{"compound": "MgBe12C5N2", "space_group": "R-3m", "system": "interstitial H", "method": "r²SCAN+rVV10, against HSE06's band edges", "defect's donor level, below the conduction-band bottom [eV]": 0.83, "defect's acceptor level, above the valence-band top [eV]": 1.25, "defect's deepest level, from the nearer band edge [eV]": 0.83, "formation energy of interstitial H⁺ at the valence-band top [eV]": 2.11}
{"compound": "Cs2Rb2PdTe2Cl2", "space_group": "Cmmm", "system": "interstitial H", "method": "r²SCAN+rVV10, against HSE06's band edges", "defect's donor level, below the conduction-band bottom [eV]": 0.54, "defect's acceptor level, above the valence-band top [eV]": 1.05, "defect's deepest level, from the nearer band edge [eV]": 0.54, "formation energy of interstitial H⁺ at the valence-band top [eV]": 1.21}
{"compound": "AlNbO3", "space_group": "P-6m2, No. 187", "system": "hydrogen interstitial defect", "method": "r²SCAN, against HSE06's band edges", "defect's donor level, below the conduction-band bottom [eV]": 0.95, "defect's deepest level, from the nearer band edge [eV]": 0.94, "defect's acceptor level, above the valence-band top [eV]": 0.94, "formation energy of interstitial H⁺ at the valence-band top [eV]": 1.39}
{"compound": "24R-SiC", "space_group": "R3m, No. 160", "system": "copper interstitial defect", "method": "a hydrogen-like model (on r²SCAN's band mass)", "remark": "a hydrogen-like estimate", "defect's donor level, below the conduction-band bottom [eV]": 0.07, "defect's deepest level, from the nearer band edge [eV]": 0.07}
{"compound": "La3NbO7", "space_group": "Pnma, No. 62", "system": "calcium atom occupying a lanthanum lattice site", "method": "r²SCAN, against HSE06's band edges", "defect's donor level, below the conduction-band bottom [eV]": 3.57, "defect's deepest level, from the nearer band edge [eV]": 0.91, "defect's acceptor level, above the valence-band top [eV]": 0.91}
{"compound": "LiCuAl2S4", "space_group": "Pc, No. 7", "system": "nickel atom occupying a copper lattice site", "method": "r²SCAN, against HSE06's band edges", "defect's donor level, below the conduction-band bottom [eV]": 2.72, "defect's acceptor level, above the valence-band top [eV]": 2.95, "defect's deepest level, from the nearer band edge [eV]": 1.25, "peak energy of the acceptor's emission [eV]": 2.40, "defect's classical barrier to capture [eV]": 4.55}
{"compound": "SrB5C2N2H3", "space_group": "Cmc21, No. 36", "system": "beryllium atom occupying a boron lattice site", "method": "r²SCAN, against HSE06's band edges", "defect's donor level, below the conduction-band bottom [eV]": 1.41, "defect's acceptor level, above the valence-band top [eV]": 1.05, "defect's deepest level, from the nearer band edge [eV]": 1.05}
{"compound": "CaGeO3 perovskite", "space_group": "Pnma, No. 62", "system": "chlorine interstitial defect", "method": "r²SCAN, against HSE06's band edges", "defect's donor level, below the conduction-band bottom [eV]": 1.29, "defect's acceptor level, above the valence-band top [eV]": 3.32, "defect's deepest level, from the nearer band edge [eV]": 1.29}
{"compound": "CuAlTe2", "space_group": "P-4m2, No. 115", "system": "hydrogen interstitial defect", "method": "r²SCAN, against HSE06's band edges", "defect's donor level, below the conduction-band bottom [eV]": 1.14, "defect's acceptor level, above the valence-band top [eV]": 0.49, "defect's deepest level, from the nearer band edge [eV]": 0.49, "formation energy of interstitial H⁺ at the valence-band top [eV]": 1.36}
{"compound": "NbTeI3", "space_group": "P2/c, No. 13", "system": "hydrogen interstitial defect", "method": "r²SCAN+rVV10, against HSE06's band edges", "defect's donor level, below the conduction-band bottom [eV]": 0.82, "defect's acceptor level, above the valence-band top [eV]": 0.71, "defect's deepest level, from the nearer band edge [eV]": 0.51}
{"compound": "Cu3PSe2S2", "space_group": "C2", "system": "interstitial H", "method": "r²SCAN, against HSE06's band edges", "defect's donor level, below the conduction-band bottom [eV]": 0.78, "defect's deepest level, from the nearer band edge [eV]": 0.69, "defect's acceptor level, above the valence-band top [eV]": 0.69, "formation energy of interstitial H⁺ at the valence-band top [eV]": 1.09}
{"compound": "IrAsTe", "space_group": "P213, No. 198", "system": "hydrogen interstitial defect", "method": "r²SCAN+rVV10, against HSE06's band edges", "defect's donor level, below the conduction-band bottom [eV]": 0.07, "defect's acceptor level, above the valence-band top [eV]": 1.38, "defect's deepest level, from the nearer band edge [eV]": 0.07, "formation energy of interstitial H⁺ at the valence-band top [eV]": 0.66}
{"compound": "LiAgZnSnTe4", "space_group": "I-4, No. 82", "system": "hydrogen interstitial defect", "method": "r²SCAN+rVV10, against HSE06's band edges", "defect's donor level, below the conduction-band bottom [eV]": 0.45, "defect's acceptor level, above the valence-band top [eV]": 1.00, "defect's deepest level, from the nearer band edge [eV]": 0.45, "formation energy of interstitial H⁺ at the valence-band top [eV]": 0.94}
{"compound": "BeCdPo2", "space_group": "I-42d", "system": "interstitial H", "method": "r²SCAN+rVV10, against HSE06's band edges", "defect's donor level, below the conduction-band bottom [eV]": 0.60, "defect's acceptor level, above the valence-band top [eV]": 0.52, "defect's deepest level, from the nearer band edge [eV]": 0.52, "formation energy of interstitial H⁺ at the valence-band top [eV]": 1.36}
{"compound": "Ag3VTe4", "space_group": "P-43m, No. 215", "system": "hydrogen interstitial defect", "method": "r²SCAN+rVV10, against HSE06's band edges", "defect's donor level, below the conduction-band bottom [eV]": 1.08, "defect's acceptor level, above the valence-band top [eV]": 0.41, "defect's deepest level, from the nearer band edge [eV]": 0.41, "formation energy of interstitial H⁺ at the valence-band top [eV]": 1.47}
{"compound": "AgCu2TaS4", "space_group": "P-42m, No. 111", "system": "hydrogen interstitial defect", "method": "r²SCAN, against HSE06's band edges", "defect's donor level, below the conduction-band bottom [eV]": 1.27, "defect's acceptor level, above the valence-band top [eV]": 1.50, "defect's deepest level, from the nearer band edge [eV]": 1.27, "formation energy of interstitial H⁺ at the valence-band top [eV]": 0.84}
{"compound": "Tm3YS6", "space_group": "R3, No. 146", "system": "calcium atom occupying a thulium lattice site", "method": "r²SCAN, against HSE06's band edges", "remark": "4f levels left out", "defect's donor level, below the conduction-band bottom [eV]": 3.00, "dopant acceptor level above the valence-band top [eV]": 0.47, "defect's deepest level, from the nearer band edge [eV]": 0.47}
{"compound": "Ba2ZnS3", "space_group": "Pnma", "system": "Cu on Zn's site", "method": "r²SCAN, against HSE06's band edges", "defect's donor level, below the conduction-band bottom [eV]": 2.46, "defect's acceptor level, above the valence-band top [eV]": 1.10, "defect's deepest level, from the nearer band edge [eV]": 1.10}
{"compound": "BeGa2O4", "space_group": "R-3, No. 148", "system": "hydrogen interstitial defect", "method": "r²SCAN, against HSE06's band edges", "defect's donor level, below the conduction-band bottom [eV]": 0.74, "defect's acceptor level, above the valence-band top [eV]": 4.26, "defect's deepest level, from the nearer band edge [eV]": 0.74, "formation energy of interstitial H⁺ at the valence-band top, from H2 gas [eV]": -2.15}
{"compound": "HgBe2Te3", "space_group": "Cc, No. 9", "system": "hydrogen interstitial defect", "method": "r²SCAN+rVV10, against HSE06's band edges", "defect's donor level, below the conduction-band bottom [eV]": 1.35, "defect's acceptor level, above the valence-band top [eV]": 0.78, "defect's deepest level, from the nearer band edge [eV]": 0.78, "formation energy of interstitial H⁺ at the valence-band top [eV]": 1.25}
{"compound": "HfW3Cl10", "space_group": "C2/m, No. 12", "system": "sulfur atom occupying a chlorine lattice site", "method": "r²SCAN+rVV10, against HSE06's band edges", "defect's donor level, below the conduction-band bottom [eV]": 3.75, "defect's acceptor level, above the valence-band top [eV]": 1.45, "defect's deepest level, from the nearer band edge [eV]": 1.45, "peak energy of the acceptor's emission [eV]": 2.14, "defect's classical barrier to capture [eV]": 2.80}
{"compound": "BaSrScO3Cl", "space_group": "P-421m, No. 113", "system": "lanthanum atom occupying a strontium lattice site", "method": "r²SCAN, against HSE06's band edges", "defect's donor level, below the conduction-band bottom [eV]": 0.62, "defect's deepest level, from the nearer band edge [eV]": 0.62}
{"compound": "orthorhombic NaTaO3", "space_group": "Pnma, No. 62", "system": "hydrogen interstitial defect", "method": "a hydrogen-like model (on r²SCAN's band mass)", "remark": "a hydrogen-like estimate", "defect's donor level, below the conduction-band bottom [eV]": 0.00, "defect's deepest level, from the nearer band edge [eV]": 0.00}
{"compound": "K3SbO", "space_group": "Cm, No. 8", "system": "hydrogen interstitial defect", "method": "r²SCAN+rVV10, against HSE06's band edges", "defect's donor level, below the conduction-band bottom [eV]": 1.00, "defect's acceptor level, above the valence-band top [eV]": 0.67, "defect's deepest level, from the nearer band edge [eV]": 0.67, "formation energy of interstitial H⁺ at the valence-band top [eV]": 0.36}